Calculated properties

At the PW6B95-D3(BJ)//ωB97X-D3(BJ) level, the gas-phase protolysis Mo(NH2)Cl4 + NH3 → Mo(NH2)2Cl3 + HCl (remark: the same calculation in ωB97M-V missed its lab check on transition metals' reaction enthalpies) shows a reaction enthalpy at 298 K of 21.2 kJ/mol.

According to ωB97M-V//ωB97X-D3(BJ), the metathesis reaction WH3(O)Cl + BH3 → WH4(O) + BH2Cl in the gas phase (remark: not checked against measurements) has a reaction enthalpy at 298 K of 92.9 kJ/mol, a Gibbs energy of reaction at 100 °C and 1 bar of 86.4 kJ/mol, a Gibbs energy of reaction at 200 °C and 1 bar of 84.8 kJ/mol, a Gibbs energy of reaction at 300 °C and 1 bar of 83.2 kJ/mol and a Gibbs energy of reaction at 400 °C and 1 bar of 81.6 kJ/mol.

At the r2SCAN-D4//ωB97X-D3(BJ) level, the metathesis reaction RuHCl(CO)3 + AlH3 → RuH2(CO)3 + AlH2Cl in the gas phase (remark: not checked against measurements) shows a reaction enthalpy at 298 K of -74.6 kJ/mol.

According to RPBE//PBE0-D3(BJ), the gas-phase reaction IrCl3 → IrCl2 + Cl (remark: not checked against measurements; spin-orbit coupling is treated only roughly) has a reaction enthalpy at 298 K of 252.0 kJ/mol.

At the ωB97M-V//ωB97X-D3(BJ) level, the metathesis reaction Al(C2H5)(CH3)Cl + Zn(C2H5)2 → Al(C2H5)2Cl + Zn(C2H5)(CH3) in the gas phase (remark: not checked against measurements) shows a reaction enthalpy at 298 K of -3.6 kJ/mol, a Gibbs energy of reaction at 100 °C and 1 bar of -1.2 kJ/mol, a Gibbs energy of reaction at 200 °C and 1 bar of -0.6 kJ/mol, a Gibbs energy of reaction at 300 °C and 1 bar of 0.1 kJ/mol and a Gibbs energy of reaction at 400 °C and 1 bar of 0.7 kJ/mol.

At the CCSD(T)//ωB97X-D3(BJ) level, the gas-phase ligand exchange MoH2Cl2 + BH3 → MoH3Cl + BH2Cl (remark: not checked against measurements) shows a reaction enthalpy at 298 K of 58.0 kJ/mol.

At the r2SCAN-D4//ωB97X-D3(BJ) level, the gas-phase reaction between NiCl2 and SiF2 yielding the insertion product Ni(SiClF2)Cl (remark: the same calculation in ωB97M-V missed its lab check on transition metals' reaction enthalpies; the bond is only partly broken in the product) shows a reaction enthalpy at 298 K of -158.7 kJ/mol.

At the ωB97M-V//ωB97X-D3(BJ) level, the gas-phase ligand exchange SiH3N(CH3)2 + SiCl(CH3)3 → SiH2ClN(CH3)2 + SiH(CH3)3 (remark: not checked against measurements) shows a reaction enthalpy at 298 K of 1.5 kJ/mol, a Gibbs energy of reaction at 100 °C and 1 bar of 3.7 kJ/mol, a Gibbs energy of reaction at 200 °C and 1 bar of 4.7 kJ/mol, a Gibbs energy of reaction at 300 °C and 1 bar of 5.8 kJ/mol and a Gibbs energy of reaction at 400 °C and 1 bar of 7.0 kJ/mol.

At the r2SCAN-D4//ωB97X-D3(BJ) level, the gas-phase oxidative addition RuH2(PF3)3 + SiH4 → RuH3(SiH3)(PF3)3 (remark: the same calculation in ωB97M-V missed its lab check on transition metals' reaction enthalpies; an atom bridges the metal and another atom in the product; the path may end in a higher isomer of the product) shows a reaction enthalpy at 298 K of -112.9 kJ/mol.

According to PW6B95-D3(BJ)//ωB97X-D3(BJ), the gas-phase ligand exchange WH3(O)Cl + AlH3 → WH4(O) + AlH2Cl (remark: not checked against measurements) has a reaction enthalpy at 298 K of 33.3 kJ/mol.

According to PW6B95-D3(BJ)//ωB97X-D3(BJ), the gas-phase abstraction Ru(cymene)(chd) + OH → Ru(cyclo[C(CH(CH2)(CH3))CHCHC(CH3)CHCH])(chd) + H2O (chd: 1,3-cyclohexadiene, cymene: p-cymene) (remark: the same calculation in ωB97M-V missed its lab check on transition metals' reaction enthalpies) has a reaction enthalpy at 298 K of -66.5 kJ/mol.

At the CCSD(T)//ωB97X-D3(BJ) level, the bimolecular gas-phase abstraction step CH3 + ScBr3 → CH3Br + ScBr2 (remark: the same calculation in ωB97M-V missed its lab check on transition metals' reaction enthalpies) shows a reaction enthalpy at 298 K of 154.4 kJ/mol.